We ran r2SCANh on ordered In0.8Al0.2Sb (R3m, No. 160) and found that its calculated band gap is 0.78 eV.
We ran HSE on RbMgP (P4/nmm, No. 129) and found that its calculated band gap is 2.31 eV.